{"compound": "reaction (CH3)2NNH2* → N(CH3)2* + NH2* on Ru(0001) precovered with 0.6 cymene per nm²", "system": "1.59 nm² cell, cymene: p-cymene", "method": "harmonic transition-state theory on RPBE//rev-vdW-DF2", "remark": "any barrier to entering the layer is left out; may be too fast, as any rise to the separated fragments isn't counted", "log10 of the reaction probability per collision from the gas (300 °C, if the layer doesn't block it)": -5.6}
{"compound": "intermediate formed when RhCl(CO)2 undergoes gas-phase ligand exchange with SiF4 to yield RhF(CO)2 and SiClF3", "system": "singlet spin state, old bonds retained alongside the new", "method": "ωB97X-D3(BJ)", "Si-Cl distance (bond that the reaction forms) [Å]": 2.23, "Si-Cl Mayer bond order (bond that the reaction forms)": 0.76}